PBEsol on r2SCAN+rVV10 geometries predicts that SrTiO$_{3}$ in the perovskite structure with 4 Ca and 4 Zr substituting for Sr and Ti, respectively, per 8 f.u. (one SQS supercell relaxed to zero stress, P1 symmetry, pseudocubic a ≤ b ≤ c) (remark: not checked against measurements) has a ⟨Z*$_{aa}$⟩ of Ti of 6.40 e, a mean Ti BEC along b of 6.01 e, a Born effective charge along c averaged over all Ti ions of 5.96 e, a ⟨Z*$_{aa}$⟩ of Zr of 6.15 e, a mean Zr BEC along b of 6.16 e and a Born effective charge along c averaged over all Zr ions of 6.13 e.
HSE06+D3(BJ) gives a W vacancy (V_W) close to the interface between amorphous HfO$_{2}$ and the underlying monolayer WSe$_{2}$ (3.2 Å from interface 2 on the monolayer WSe$_{2}$ side, 6-fold Se-coordinated site) (remark: one site in one model; the carrier is trapped on other atoms nearby; this method missed its lab check) a Fermi-contact term A$_{iso}$ for W-183, atom of highest spin density, q = -1 of -23.1 MHz.
rev-vdW-DF2 predicts that the band of the antisymmetric deformation of CH3 bonded to Si (mixed with the umbrella of CH3 bonded to N; 7 modes per cell) at the reacting site before the step SiMe3* → SiMe2* + Me* (earlier: SiMe3(NMe2) dissociates at its bond to NMe2) on pristine Al(111) (A$_{cell}$ = 1.1 nm²) (remark: such values missed their lab check in r2SCAN+rVV10) has a harmonic vibrational frequency (intensity-weighted average) of 1399 1/cm.
harmonic transition-state theory on rev-vdW-DF2 predicts that F elimination from adsorbed TaF$_{5}$ to adsorbed TaF$_{4}$ on Si-terminated TaSi$_{2}$(10$\bar{1}$2) already carrying 15.7 F/nm² (lateral cell area: 1.53 nm²) (remark: this method missed its lab check on clean surfaces' barriers; the surface itself rearranges; the layer rearranges into a lower form than its reference; an adsorbed state may be short-lived; it may split as it lands; the layer has a lower arrangement that the search missed; counts from the reactant's rearranged layer; the search may have missed a lower arrangement of the layer; may include a further rebuilding of the surface; may be too fast, as any rise to the separated fragments isn't counted) has a log10(k$_{1}$/s⁻¹), forward step, T = 200 °C of 6.2, a log10(k$_{1}$/s⁻¹), forward step, T = 300 °C of 7.3 and a log10(k$_{1}$/s⁻¹), forward step, T = 400 °C of 8.0.
r2SCAN+rVV10 predicts that the band of the rock of CH3 bonded to N (mixed with the rock of CH3 bonded to C; rock of CH2 bonded to C and N; the higher in wavenumber of 2 such; one mode per cell) at the reacting site after the step (O)2Hf(NEtMe)2* + H2O → (O)2Hf(NEtMe)(OH)* + HNEtMe (earlier: Hf(NEtMe)4 binds at O-H and loses NEtMe as HNEtMe, then the grafted group loses NEtMe as HNEtMe to another O-H) on OH-terminated amorphous SiO$_{2}$ (4.1 OH nm⁻²) (A$_{cell}$ = 1.5 nm²) (remark: not checked against measurements; one small patch, and a learned potential made the glass; the product may have lower forms) has an I$_{IR}$ per cell (E ⊥ surface) of 0.3 km/mol.
rev-vdW-DF2//r2SCAN+rVV10 gives the reaction Li(CH3COO)* → Li vacancy + Li(CH3COO)(g) at a top Li atom (originally bonded to 5 F) on LiF(100) facet (A = 1.18 nm² per surface cell) (remark: not checked against measurements) an energy cost of releasing the etch product from the surface into the gas phase of 2.85 eV.
binary-encounter-Bethe (BEB) theory on G0W0 levels//ωB97X-D3(BJ) predicts that gaseous AlH(NH2)2 (name: diamidohydridoaluminium) (remark: not checked against measurements) has a total ionization cross section at an incident electron energy of 70 eV of 9.08 Å², a total ionization cross section at an incident electron energy of 100 eV of 8.72 Å², a total ionization cross section at an incident electron energy of 200 eV of 6.81 Å², a total ionization cross section at an incident electron energy of 500 eV of 3.94 Å² and a total ionization cross section at an incident electron energy of 1000 eV of 2.38 Å².
rev-vdW-DF2//r2SCAN+rVV10 gives the etch step (*Ge)2(*GeH)Ge(OH) + HCl(g) → (*Ge)(*GeH)GeCl(OH) + *GeH (HCl breaking the Ge-Ge back bond) on (2×1)-reconstructed Ge(100) surface with one OH/H pair on every dimer and all OH on the same side of the row (the Ge whose 2.45 Å bond is severed, initially bonded to O (1.80 Å) and Ge (2.44, 2.45, 2.52 Å), simulation cell of 1.28 nm²) (remark: r2SCAN+rVV10 missed its lab check on barriers; a higher saddle may lie on the way; a lower path may exist; the saddle covers only a later part of the step; the saddle covers only part of the step) an E$_{a}$,rev of 1.45 eV.
HSE06 (relaxed in HSE06) predicts that vacant O site in amorphous In–Al oxide (In:Al = 2:1) (average over sites) (remark: a learned potential made the glass; probably too shallow; leaves out levels buried in the valence band, so may be too shallow; some of its traps are shallow in r2SCAN, and may ionise in a larger cell) has an ε$_{def}$ − E$_{CBM}$ (occupied Kohn-Sham level), q = 0 of -1.23 eV.
rev-vdW-DF2 predicts that the reaction Co(CH3CH(CH2)NC(CH3)NCH(CH3)CH3)* → Co* + CH3CH(CH2)NC(CH3)NCH(CH3)CH3* on Co/Si-terminated CoSi(100) precovered with 15.4 Si per nm² (lateral cell area: 1.56 nm²) (remark: this method missed its lab check on clean surfaces' barriers; the surface itself rearranges; the layer rearranges into a higher form than its reference, and a lower one may exist; the layer is metastable) has an activation barrier relative to the adsorbed reactant of 1.03 eV.
ωB97M-V/SMD//B3LYP-D4 predicts that the SiH(NH$_{2}$)$_{2}$-H cluster (H-rich nitride or polysilazane model) with its Si-H bond oxidized by HO$_{2}$⁻ in water (stepwise oxidative pathway, 1 M etchant, 3 added explicit waters) (remark: this method missed its lab check) has a relative electronic energy of the pre-reactive complex (separated reactants set to zero) of -35.9 kJ/mol, an electronic energy of the first transition state (Si–O bond formation with hydrogen transfer) with respect to the isolated reactants of -8.9 kJ/mol, an electronic energy of the first intermediate (adduct) relative to the separated reactants of -52.2 kJ/mol, an electronic energy change from the isolated reactants to transition state 2 (hydrogen transfer) of -35.1 kJ/mol, a ΔE$_{el}$(separated reactants → adduct IM2) of -69.2 kJ/mol and an electronic energy of the third transition state relative to the separated reactants (Si-O forms and 2 H transfers) of -14.2 kJ/mol.
CCSD(T)//ωB97X-D3(BJ) predicts that the gas-phase dissociative ionization e⁻ + Ta(NtBu)(NH2) → Ta(NH2) + NtBu⁺ (rearranged) + 2 e⁻ (remark: not checked against measurements; spin-contaminated) has a thermochemical reaction threshold ΔE(0 K) of 12.26 eV.
r2SCAN+rVV10 gives the band of the bend of CH bonded to two C and Rh (mixed with the C-C stretch of CH bonded to two C and Rh; the 4th highest in wavenumber of 6 such; 2 modes per cell) at the reacting site before the step C5H5* + H* → CpH (earlier: CpH dissociates at a bond to H) on pristine Rh(111) (A$_{cell}$ = 1.0 nm²) a weight of the assigned motion in the band of 49 %.
r2SCAN with HSE06 band edges gives Co substituting for Ta ($\mathrm{Co_{Ta}}$) in orthorhombic tantalum(V) nitride (substitutional on Wyckoff site 4c, surrounded by 6 nitrogen atoms at a mean 2.08 Å, atoms taken from and returned to the pure elements) (remark: not checked against measurements) a ΔH$_{f}$ (E$_{F}$ = E$_{VBM}$ + E$_{g}$/2) of 6.25 eV and a lowest-formation-energy charge state at midgap of 2 e.
r2SCAN on r2SCAN+rVV10 geometries predicts that the reaction In-O + NH3 → In-NH2 + H-O of one molecule with one In-O bond in In$_{2}$O$_{3}$ (amorphous) (one 2.1 Å bond, chosen for its low-lying saddle point, between the attacked In (bonded to 5 O) and the leaving O (bonded to 4 In, at 109°, 122° and 123° to the bond)) (remark: the same calculation in r2SCAN+rVV10 missed its lab check on reaction energies; a learned potential made the glass; other bonds change too; the search is unsure in glasses with a metal; includes a lasting rearrangement of the glass) has a ΔE$_{r}$ with respect to the isolated gas molecule and the empty glass host (exothermic if < 0) of 0.93 eV.
DFT-r2SCAN predicts that a Ti interstitial defect ($\mathrm{Ti_{i}}$) in trigonal divanadium nitride (P$\bar{3}$1m) (remark: not checked against measurements; it pushes an atom of V off its site) has a Ti defect formation energy (reference: elemental bulk Ti) of 4.69 eV.
r2SCAN-D4/SMD//B3LYP-D4 predicts that the aqueous cleavage of the Ge-Ge bond of GeH-Ge at a corner of a ten-atom cage cut from germanium and capped with H, as on a (111) face (a cluster model of germanium) by HF (extra explicit H2O: 3, etchant: 1 mol/L, mechanism: dissociative) (remark: this method missed its lab check; ωB97M-V's barriers for Ge and SiGe are far above those from measured etch rates) has a Δ‡G at 25 °C (greatest increase from the reactants or any preceding local minimum) of 169.1 kJ/mol and a log10 of the Eyring rate constant per bond (s⁻¹) at 25 °C and 1 M etchant of -16.8.
HSE06 on r2SCAN geometries gives an O atom (bonded to 3 In; 3.19 Å from the defect) at interstitial H (charge -1; as H on metal; nearest metals Zn at 1.7 Å, In at 2.0 Å, Ga at 3.0 Å, In at 3.3 Å and Zn at 3.4 Å) in amorphous indium gallium zinc oxide with an atomic ratio of In:Ga:Zn = 3:2:1 (remark: such values missed their lab check; a learned potential made the glass; usually not the lowest form at this charge; includes a lasting rearrangement of the glass) a C_Q(¹⁷O) of 6.06 MHz.
PBEsol on HSE06 geometries gives the F-Mn pair ($\mathrm{F_{N}}$–$\mathrm{Mn_{Ga}}$) in gallium nitride (charge +1, spin 5/2, about Cs symmetry, nucleus: Ga with 4 N at 1.92 to 1.96 Å, 3.12 Å from the atom with the most spin, mean of 2 alike) (remark: the isotropic part lacks core polarization) an isotropic hyperfine parameter a(⁶⁹Ga) of 10.2 MHz and a ⁶⁹Ga anisotropic hyperfine parameter b (A∥ = a + 2b) of 0.72 MHz.
LAK on r2SCAN geometries predicts that an O atom (bonded to 1 In and 3 Zn; 4.00 Å from the defect) at an O vacancy with one H 4.2 Å away (charge -1; as H on metal; the missing O was bonded to 2 In and 2 Zn; the metals nearest to the vacant site are In at 1.6 Å, Zn at 2.0 Å, Zn at 2.5 Å, In at 3.1 Å and Zn at 3.3 Å) in amorphous In-Zn oxide (In:Zn = 1:2) (remark: such values missed their lab check; a learned potential made the glass; it may ionize in a larger cell; metals trap two of the electrons, and in HSE06 such forms are almost never as stable as charge +1) has a C_Q(¹⁷O) of -0.98 MHz.
HSE06 on r2SCAN geometries gives an O atom (bonded to 3 Ga at 1.88 to 1.98 Å) in amorphous In-Ga-O with In:Ga = 1:5 (quenched sample no. 7, free of defects) (remark: such values missed their lab check; a learned potential made the glass) a C_Q(¹⁷O) of 4.19 MHz.
DFT-r2SCAN gives the N-N pair ($\mathrm{N_{C}}$–$\mathrm{N_{i}}$) in 4H-silicon carbide (4H polytype, charge +1, Cs symmetry, local vibrational mode: the highest of 5, mainly a stretch of C-N) a kinetic energy distribution (KED) fraction for one carbon atom 1.39 Å from the defect's nitrogen of 0.54, a fractional contribution to the mode kinetic energy from the defect's nitrogen closest to carbon of 0.45 and an angle of the vibration direction to the c-axis for the defect's nitrogen atom nearest to carbon of 53 degrees.
ωB97M-V on a saddle from the learned potential OrbMol-v2 gives the gas-phase abstraction SiCl(CH3)3 + F → SiCl(CH2)(CH3)2 + HF (remark: not checked against measurements; DFT didn't confirm this saddle) a saddle-point electronic energy relative to the reactant asymptote on the doublet potential energy surface of -2.8 kJ/mol.
ωB97M-V//ωB97X-D3(BJ) gives the gas-phase dissociative electron attachment e⁻ + Y(NH2)(NMe2)2 → Y(NMe2)2 + NH2⁻ (remark: not checked against measurements) a thermochemical reaction threshold ΔE(0 K) of 3.55 eV.